SrPdF4 (space group I4/mcm) was studied in r2SCAN+rVV10, where its shear modulus G equals 24 GPa and its elastic modulus (E) equals 65 GPa. MgF2 (space group Pbcn) was studied in r2SCAN, where its calculated density equals 3.22 g cm⁻³, its energy relative to the most stable decomposition products equals 7 meV atom⁻¹ and its atomization energy per atom equals 4.98 eV per atom. As measured, MgF2 (P42/mnm) has a cohesive energy of 4.91 eV per atom (heats of formation). As measured, MgF2 (tetragonal, P42/mnm) has a density of 3.13 g/cm³. Within r2SCAN+rVV10, Ba2ZrO3 (space group Immm) is found to have a volume per atom of 18.9 Å^3/atom. Within RPBE, the (010) surface of CoPd2Te2 (space group Ibam) (slab: large) is found to have a RPBE adsorption energy of H of 0.43 eV, a ΔE_ads(OOH) at the RPBE level of 4.517 eV and a DFT-RPBE adsorption energy of atomic hydrogen minus that of OOH of -4.09 eV.